| crystal | system | functional | remark | log10 of the uptake rate on W(110) over that on Si3N4 (150 °C) | log10 of the uptake rate on W(110) over that on Si3N4 (250 °C) |
|---|---|---|---|---|---|
| bare W(110) surface versus an amorphous Si3N4 surface with 4.3 NH2 per nm² and 4.3 NH per nm² | initial uptake of Mo(CO)6 after the inhibitor iodoethane (100 Pa; a full layer wherever it stays), at 10 Pa precursor | transition-state theory on rev-vdW-DF2//r²SCAN+rVV10 (no better than guessing on published processes) | this method missed its lab check on sticking probabilities; first steps on ideal surfaces, not a film's selectivity; one patch of a glass that a learned potential made; the slab has a lower form; this approach missed its lab check on selectivity; uptake on W(110) is rough | 2.7 | 1.3 |